Calculated properties

* Cs2KCeI6 (space group Fm-3m): the free ion's multiplets effective paramagnetic moment μ_eff of the isolated f-electron ion at 300 K 2.6 Bohr magnetons
* EuOBr (space group P4/nmm, No. 129): the free ion's multiplets effective paramagnetic moment μ_eff of the isolated f-electron ion at 300 K 3.1 Bohr magnetons
* EuF₂ (space group Fm-3m, No. 225): the free ion's multiplets effective paramagnetic moment μ_eff of the isolated f-electron ion at 300 K 7.9 Bohr magnetons
* EuBa₂AsO₆ (space group Fm-3m, No. 225): the free ion's multiplets effective paramagnetic moment μ_eff of the isolated f-electron ion at 300 K 3.1 Bohr magnetons
* EuPb₂SbO₆ (space group R-3, No. 148): the free ion's multiplets effective paramagnetic moment μ_eff of the isolated f-electron ion at 300 K 3.1 Bohr magnetons
* EuSO₄ (space group Pnma, No. 62): the free ion's multiplets effective paramagnetic moment μ_eff of the isolated f-electron ion at 300 K 7.9 Bohr magnetons
* CeOCl (space group P4/nmm, No. 129): the free ion's multiplets effective paramagnetic moment μ_eff of the isolated f-electron ion at 300 K 2.6 Bohr magnetons
* Eu₃As₂O₈ (space group R-3m, No. 166): the free ion's multiplets effective paramagnetic moment μ_eff of the isolated f-electron ion at 300 K 7.9 Bohr magnetons
* SmBi (space group Fm-3m): the free ion's multiplets effective paramagnetic moment μ_eff of the isolated f-electron ion at 300 K 1.6 Bohr magnetons
* U2TaC3 (space group R-3m): the free ion's multiplets effective paramagnetic moment μ_eff of the isolated f-electron ion at 300 K 3.7 Bohr magnetons
* rock-salt EuO: the free ion's multiplets effective paramagnetic moment μ_eff of the isolated f-electron ion at 300 K 7.9 Bohr magnetons
* Li2CeAs2 (space group P-3m1): the free ion's multiplets effective paramagnetic moment μ_eff of the isolated f-electron ion at 300 K 2.6 Bohr magnetons